Simulation summary

compound, system, method, result
W filling a single Ni vacancy 4.4 Å beneath the δ-Ni2Si(100) surface with Ni termination, c > a > b cell setting, rev-vdW-DF2, vertical position of W above the clean surface's outermost atoms -4.23 Å; W displacement from the ideal lattice site 0.18 Å; closest tungsten–silicon contact distance 2.48 Å; closest tungsten–nickel contact distance 2.61 Å; Bader effective charge of W 0.38 e; largest host-lattice atomic displacement u_max 0.27 Å
substitutional W atom in the top layer of Rh(110), -, rev-vdW-DF2, vertical position of W above the clean surface's outermost atoms -0.10 Å; W displacement from the ideal lattice site 0.10 Å; closest tungsten–rhodium contact distance 2.48 Å; Bader effective charge of W 0.90 e; largest host-lattice atomic displacement u_max 0.08 Å